Calculations on monoclinic Ti₂ThO₆ (C2/m) with an independent-particle absorption spectrum (r²SCAN, shifted to HSE06's gap) yield a high-frequency dielectric constant ε∞ in the independent-particle approximation of 4.58, an IPA birefringence Δn(0) in the static limit of 0.038, an index of refraction n(λ → ∞) at the independent-particle level of 2.14, a birefringence Δn at 589 nm for a photon energy below the direct gap of 0.044, a refractive index n at 589 nm (below the direct band gap) of 2.20 and a polarization anisotropy of the absorption onset of 0.13 eV.
With r²SCAN+rVV10 with independent particles and HSE06's gap, we obtain for Ca2SiSe4 (Pnma) a high-frequency dielectric constant ε∞ in the independent-particle approximation of 4.86, a V-number of 17.3, a polarization anisotropy of the absorption onset of 0.11 eV and an optical absorption coefficient α at 589 nm of 0.00 per μm.